Computed values

- hydrogen-passivated Si0.5Ge0.5(100)-2×1 surface (one H on each dimer atom), C atom (in CH3Zn; bonded to 3 H and Zn) of reacted ZnMe2 (split into CH3Zn (on Ge) and CH3 (on Si)), adsorption density 0.82 nm⁻²: r²SCAN on r²SCAN+rVV10 geometries (remark: one random arrangement of the alloy; other products may be lower) ground-state q_Bader(C) -0.36 e